First-principles data

calcium molybdate (space group I41/amd, #141) by PET-OMAD-S (machine-learned potential) → shear modulus (Hill average) 28.28 GPa, Young's modulus (Hill average) 75.39 GPa, elastic constant C11 145.1 GPa, elastic constant C12 29.93 GPa, elastic constant C13 44.87 GPa, elastic constant C33 149.2 GPa [observed: CaMoO4 (I41/a): Young's modulus 103 GPa; CaMoO4 (powellite, I41/a): shear modulus 39.9 GPa (single crystal, 298 K, isotropic average)]
gold gallium selenide (AuGaSe2) (space group C2, #5) by GGA-PBEsol → shear modulus (Hill average) 14.37 GPa, Young's modulus (Hill average) 38.41 GPa, Poisson's ratio (Hill average) 0.337, longitudinal speed of sound in a polycrystal 2.763 km/s, transverse speed of sound in a polycrystal 1.371 km/s
Al5As2Bi3 (space group R3m, #160) by PET-OMat-S (machine-learned potential) → shear modulus (Hill average) 26.54 GPa, Young's modulus (Hill average) 66.95 GPa, elastic constant C11 84.04 GPa, elastic constant C12 28.96 GPa, elastic constant C13 24.92 GPa, elastic constant C33 95.08 GPa
gallium antimonate (space group F-43m, #216) by PET-OMAD-S (machine-learned potential) → shear modulus (Hill average) 17.44 GPa, Young's modulus (Hill average) 49.07 GPa, elastic constant C11 98.55 GPa, elastic constant C12 82.42 GPa, elastic constant C44 29.04 GPa, Poisson's ratio (Hill average) 0.407
Li4CuNI2 (space group Immm, #71) by DFT-LDA → shear modulus (Hill average) 17.04 GPa, Young's modulus (Hill average) 44.20 GPa, Poisson's ratio (Hill average) 0.297, longitudinal speed of sound in a polycrystal 3.851 km/s, transverse speed of sound in a polycrystal 2.070 km/s
BaOCl (space group C2/m, #12) by PBEsol+D3 → shear modulus (Hill average) 13.93 GPa, Young's modulus (Hill average) 37.07 GPa, Poisson's ratio (Hill average) 0.331
aluminum vanadate (space group F-43m, #216) by GGA-PBEsol → shear modulus (Hill average) 22.45 GPa, Young's modulus (Hill average) 62.54 GPa, elastic constant C11 115.9 GPa, elastic constant C12 88.00 GPa, elastic constant C44 30.91 GPa
SrCdOTe (space group Cmc21, #36) by MACE-MPA-0+D3(BJ) (machine-learned potential) → shear modulus (Hill average) 22.00 GPa, Young's modulus (Hill average) 56.48 GPa, highest zone-centre vibration of the computed cell 420.4 cm⁻¹, Poisson's ratio (Hill average) 0.284, longitudinal speed of sound in a polycrystal 3.611 km/s, transverse speed of sound in a polycrystal 1.984 km/s
BaSr3Br4I4 (space group I4mm) by GGA-PBEsol → shear modulus (Hill average) 9.42 GPa, Young's modulus (Hill average) 25.40 GPa, highest zone-centre vibration of the computed cell 152.2 cm⁻¹, Poisson's ratio (Hill average) 0.349, longitudinal speed of sound in a polycrystal 2.858 km/s, transverse speed of sound in a polycrystal 1.377 km/s
ordered Cd0.75Mg0.25Se0.25Te0.75 (space group Pmm2, #25) by PET-OMAD-S (machine-learned potential) → shear modulus (Hill average) 11.97 GPa, Young's modulus (Hill average) 32.68 GPa, Poisson's ratio (Hill average) 0.365, longitudinal speed of sound in a polycrystal 3.266 km/s, transverse speed of sound in a polycrystal 1.506 km/s, elastic Debye temperature 158.5 K
AlZr2Ti (space group P4/mmm) by EAM (force field) → shear modulus (Hill average) 22.36 GPa, Young's modulus (Hill average) 61.80 GPa, elastic constant C11 136.8 GPa, elastic constant C12 57.63 GPa, elastic constant C13 82.12 GPa, elastic constant C33 86.44 GPa
barium magnesium cadmium oxide (Ba3Mg2CdO6) (space group C2, #5) by CAM-B3LYP → shear modulus (Hill average) 37.11 GPa, Young's modulus (Hill average) 96.91 GPa, highest zone-centre vibration of the computed cell 629.6 cm⁻¹, energy of mixing from BaMgO2 and BaCdO2 in the P3121 structure 2.298 meV/atom, Poisson's ratio (Hill average) 0.306, longitudinal speed of sound in a polycrystal 5.053 km/s
ZnHg5Se4Te2 (space group P3m1, #156) by PET-OMAD-S (machine-learned potential) → shear modulus (Hill average) 13.21 GPa, Young's modulus (Hill average) 36.21 GPa, elastic constant C11 62.27 GPa, elastic constant C12 40.72 GPa, elastic constant C13 32.72 GPa, elastic constant C33 85.38 GPa
sodium lithium lanthanum phosphide (NaLi2LaP2) (space group P-3m1, #164) by PET-OMat-S+D3(BJ) (machine-learned potential) → shear modulus (Hill average) 48.00 GPa, Young's modulus (Hill average) 112.7 GPa, elastic constant C11 128.5 GPa, elastic constant C12 25.32 GPa, elastic constant C13 28.53 GPa, elastic constant C33 98.96 GPa
V5Ga intermetallic (space group Cmmm, #65) by PET-MAD-S 1.6 (machine-learned potential) → shear modulus (Hill average) 54.64 GPa, Young's modulus (Hill average) 147.3 GPa, Poisson's ratio (Hill average) 0.348, longitudinal speed of sound in a polycrystal 5.928 km/s, transverse speed of sound in a polycrystal 2.865 km/s, elastic Debye temperature 402.7 K
GaNbO4 (space group Pnc2) by PET-OMAD-S (machine-learned potential) → shear modulus (Hill average) 64.58 GPa, Young's modulus (Hill average) 173.0 GPa, Poisson's ratio (Hill average) 0.340, longitudinal speed of sound in a polycrystal 6.713 km/s, transverse speed of sound in a polycrystal 3.309 km/s, elastic Debye temperature 502.9 K
scandium telluride (Sc2Te) (space group P4/nmm, #129) by MACE-MPA-0 (machine-learned potential) → shear modulus (Hill average) 27.87 GPa, Young's modulus (Hill average) 68.88 GPa, elastic constant C11 85.97 GPa, elastic constant C12 40.80 GPa, elastic constant C13 29.71 GPa, elastic constant C33 45.48 GPa
Nb6PtAu intermetallic (space group Pm-3, #200) by PET-OMAD-S (machine-learned potential) → shear modulus (Hill average) 67.06 GPa, Young's modulus (Hill average) 179.8 GPa, highest zone-centre vibration of the computed cell 252.7 cm⁻¹, energy of mixing from Nb3Pt and Nb3Au in the Pm-3n structure 0.084 meV/atom, Poisson's ratio (Hill average) 0.341, longitudinal speed of sound in a polycrystal 4.911 km/s
ordered W0.75Mo0.25Si2 (space group P4/mmm, #123) by PET-OMAD-S (machine-learned potential) → shear modulus (Hill average) 166.1 GPa, Young's modulus (Hill average) 394.8 GPa, elastic constant C11 386.6 GPa, elastic constant C12 117.8 GPa, elastic constant C13 98.04 GPa, elastic constant C33 507.1 GPa
W2Al intermetallic (space group P-3m1, #164) by EAM (force field) → shear modulus (Hill average) 73.44 GPa, Young's modulus (Hill average) 197.0 GPa, elastic constant C11 317.0 GPa, elastic constant C12 155.8 GPa, elastic constant C13 141.7 GPa, elastic constant C33 349.8 GPa
cadmium lead gallium oxide (CdPb3Ga4O10) (space group P1, #1) by r²SCAN → shear modulus (Hill average) 29.15 GPa, Young's modulus (Hill average) 71.99 GPa, Poisson's ratio (Hill average) 0.235, longitudinal speed of sound in a polycrystal 3.427 km/s, transverse speed of sound in a polycrystal 2.017 km/s
niobium osmium antimonide (NbOsSb) (space group F-43m, #216) by GAM → shear modulus (Hill average) 77.15 GPa, Young's modulus (Hill average) 201.8 GPa, elastic constant C11 267.8 GPa, elastic constant C12 128.1 GPa, elastic constant C44 82.46 GPa
yttrium gallium nitride (Y4GaN5) (space group Immm, #71) by SevenNet-0 (machine-learned potential) → shear modulus (Hill average) 67.77 GPa, Young's modulus (Hill average) 177.4 GPa, Poisson's ratio (Hill average) 0.309, longitudinal speed of sound in a polycrystal 6.434 km/s, transverse speed of sound in a polycrystal 3.385 km/s, elastic Debye temperature 468.6 K
ordered Sr2Sn0.5Ge0.5O4 (space group C2/m, #12) by SevenNet-0 (machine-learned potential) → shear modulus (Hill average) 54.81 GPa, Young's modulus (Hill average) 140.5 GPa, Poisson's ratio (Hill average) 0.282, longitudinal speed of sound in a polycrystal 5.710 km/s, transverse speed of sound in a polycrystal 3.147 km/s, elastic Debye temperature 429.6 K